Calculated properties

LAK on r2SCAN geometries predicts that an In atom (bonded to 6 O at 2.12 to 2.32 Å) in amorphous InGaZnO4 (defect-free, quenched sample 8) (remark: such values missed their lab check, which had only other elements; a learned potential made the glass) has a quadrupole coupling C_Q of ¹¹⁵In of 96 MHz.